BaMg4GeSi2 (P4/mmm, tetragonal) / r²SCAN / volumetric mass density 3.29 g/cm^3 / energy relative to the most stable decomposition products -8 meV per atom / cohesive energy 3.16 eV atom⁻¹ / density of states at the Fermi level 0.09 per eV per atom
RbNp2O6 (P21/m, monoclinic) / r²SCAN / volumetric mass density 6.96 g/cm^3 / cohesive energy 5.94 eV atom⁻¹
BaAgSb (P63/mmc) / PBE / volumetric mass density 6.30 g/cm^3 / energy relative to the most stable decomposition products -121 meV per atom / cohesive energy 3.17 eV atom⁻¹
KCr3O8 (C2/m) / r2SCAN+U / volumetric mass density 3.02 g/cm^3 / energy relative to the most stable decomposition products -27 meV per atom
ZnMn4Fe2O7 (C2/m) / r2SCAN+U / volumetric mass density 5.71 g/cm^3 / energy relative to the most stable decomposition products 39 meV per atom
BaFeCu5As2 (P4/mmm) / r2SCAN+rVV10 / volumetric mass density 7.18 g/cm^3 / energy relative to the most stable decomposition products 36 meV per atom / cohesive energy 4.09 eV atom⁻¹ / density of states at the Fermi level 0.22 per eV per atom
Ba2Fe3NiAs4 (P-1, triclinic) / r²SCAN / volumetric mass density 6.33 g/cm^3 / energy relative to the most stable decomposition products 5 meV per atom / cohesive energy 4.11 eV atom⁻¹ / density of states at the Fermi level 0.45 per eV per atom
KSrBi (P4/nmm) / PBE / volumetric mass density 3.97 g/cm^3 / energy relative to the most stable decomposition products -4 meV per atom / cohesive energy 2.35 eV atom⁻¹